Computed values

Calculations on a parallel bilayer of PtSe2 on ZrS2 in AbC CaB stacking (site letters run upward, cations lowercase and anions uppercase, layers constrained to equal in-plane lattice constants) with optB86b-vdW (remark: not checked against measurements; sensitive to the choice of valence shells) yield a total energy referenced to the AbC AbC stacking order of 91.08 meV per unit cell and an interlayer separation measured between the facing planes of atoms of 3.566 angstrom.
Calculations on a parallel bilayer of HfS2 on ZrS2 with its upper layer shifted 5/12 of the cell's long diagonal from AbC CaB stacking (sites lettered from the bottom, anions in capitals, strained to a common lattice, AbC AbC is at 1/3) with r²SCAN+rVV10 (remark: not checked against measurements) yield a total energy referenced to the AbC AbC stacking order of 10.93 meV per unit cell, an interlayer separation measured between the facing planes of atoms of 3.079 angstrom and an electrostatic potential step Δφ across the slab (vacuum above minus below) of 24.3 mV.
With LDA, we obtain for a parallel bilayer of SnSe2 on ZrSe2 in AbC CaB stacking (site letters run upward, cations lowercase and anions uppercase, layers constrained to equal in-plane lattice constants) (remark: not checked against measurements) a total energy referenced to the AbC AbC stacking order of 91.37 meV per unit cell, an interlayer separation measured between the facing planes of atoms of 3.510 angstrom and an electrostatic potential step Δφ across the slab (vacuum above minus below) of 183.5 mV.
Calculations on a parallel bilayer of SnS2 in AbC CaB stacking (stacking written from the bottom layer up, anion sites capitalized) with optB86b-vdW (remark: not checked against measurements; sensitive to the choice of valence shells) yield a total energy referenced to the AbC AbC stacking order of 83.51 meV per unit cell and an interlayer separation measured between the facing planes of atoms of 3.673 angstrom.
With r²SCAN+rVV10, we obtain for a parallel bilayer of ZrSe2 with its upper layer shifted 7/12 of the cell's long diagonal from AbC CaB stacking (sites lettered from the bottom, anions in capitals, AbC AbC is at 1/3) (remark: not checked against measurements) a total energy referenced to the AbC AbC stacking order of 31.29 meV per unit cell and an interlayer separation measured between the facing planes of atoms of 3.267 angstrom.
With r²SCAN+rVV10, we obtain for a stack of two identically oriented PtS<sub>2</sub> monolayers in the AbC BcA arrangement (stacking written from the bottom layer up, anion sites capitalized) (remark: not checked against measurements) a total energy referenced to the AbC AbC stacking order of 20.43 meV per unit cell.
Calculations on a stack of two identically oriented SnSe<sub>2</sub> monolayers in the AbC BcA arrangement (stacking written from the bottom layer up, anion sites capitalized) with rev-vdW-DF2 (remark: not checked against measurements; sensitive to the choice of valence shells) yield a total energy referenced to the AbC AbC stacking order of 37.02 meV per unit cell and an interlayer separation measured between the facing planes of atoms of 3.120 angstrom.
With optB86b-vdW, we obtain for monolayer SnSe<sub>2</sub> on monolayer HfSe<sub>2</sub> (parallel, AbC BcA stacking) (site letters run upward, cations lowercase and anions uppercase, layers constrained to equal in-plane lattice constants) (remark: not checked against measurements; sensitive to the choice of valence shells) a total energy referenced to the AbC AbC stacking order of 19.57 meV per unit cell and an interlayer separation measured between the facing planes of atoms of 3.132 angstrom.